Simulation summary

| Crystal | Symmetry | System | Functional | Remark | Result |
|---|---|---|---|---|---|
| monoclinic HfO2 | No. 14 | cobalt interstitial (Co_{i}), charge 0, spin 1/2, about C1 symmetry, nucleus: O with 4 Hf at 2.10 to 2.29 Å, 2.89 Å from the atom with the most spin | HSE | - | isotropic hyperfine interaction with the oxygen-17 nucleus 12.1 MHz; ¹⁷O dipolar hyperfine coupling T (A∥ = a_iso + 2T) 4.95 MHz; electric quadrupole interaction constant eQV_zz/h of O-17 0.76 MHz; η 0.31; Voronoi atomic spin population ρ -0.057 electrons; net s-electron spin within the atom's projector augmented-wave sphere -0.001 electrons |
| alpha-Al2O3 | R-3c | vacancy of O next to interstitial H, charge 0, spin 1/2, about C1 symmetry, nucleus: O with 4 Al at 1.80 to 2.02 Å, 2.02 Å from the atom with the most spin | r2SCAN on HSE06 geometries | this charge is never the stable one; in a test radical the isotropic part was over 25% off the all-electron value | isotropic hyperfine interaction with the oxygen-17 nucleus -134 MHz; ¹⁷O dipolar hyperfine coupling T (A∥ = a_iso + 2T) -11.1 MHz |
| sinoite (N2OSi2) | - | hydrogen-boron pair (H_{i}–B_{Si}), charge -1, spin 1/2, about C1 symmetry, nucleus: O with 2 Si at 1.62 Å, 2.49 Å from the atom with the most spin | r2SCAN on HSE06 geometries | this charge is never the stable one; in a test radical the isotropic part was over 25% off the all-electron value | isotropic hyperfine interaction with the oxygen-17 nucleus -16.0 MHz; ¹⁷O dipolar hyperfine coupling T (A∥ = a_iso + 2T) -3.52 MHz |
| monoclinic Ga2O3 | - | vacancy-fluorine pair (VGa–FO), charge +1, spin 3/2, on the Ga site with 4 O at a mean 1.84 Å and the O site with 3 Ga at a mean 1.91 Å, about Cs symmetry, nucleus: O with 3 Ga at 1.85 to 1.96 Å, 2.53 Å from the atom with the most spin, mean of 2 alike | HSE | the ground state is unsure | isotropic hyperfine interaction with the oxygen-17 nucleus -7.87 MHz; ¹⁷O dipolar hyperfine coupling T (A∥ = a_iso + 2T) -5.15 MHz; electric quadrupole interaction constant eQV_zz/h of O-17 4.55 MHz; η 0.05; Voronoi atomic spin population ρ 0.084 electrons; net s-electron spin within the atom's projector augmented-wave sphere 0.004 electrons |